[r²SCAN] Li10Au3Zn4GaAl2As10 (C2), (11-1) slab: surface energy per unit area = 0.53 J m-2
[r²SCAN+rVV10] Hg2Si3S8 (P-4), (110) slab: surface energy per unit area = 0.83 J m-2
[r²SCAN] PtZn4 (P2_13), (100) slab: surface energy per unit area = 1.17 J m-2
[GGA-PBEsol] niobium diselenide (P6_3/mmc), (0001) slab: surface energy per unit area = 0.09 J m-2
[r²SCAN] Na2Li2Zn15 (R-3m), (12-32) surface: surface energy per unit area = 0.88 J m-2
[r²SCAN] MnCoSi4 (Cmce), (211) surface, no spin: surface energy per unit area = 2.01 J m-2
[GGA-PBEsol] Ni4Be5Si2 (P-3m1), (11-20) slab, nonmagnetic calculation: surface energy per unit area = 2.17 J m-2
[r²SCAN+rVV10] BaAg2Se2 (Pnma), (210) slab: surface energy per unit area = 0.64 J m-2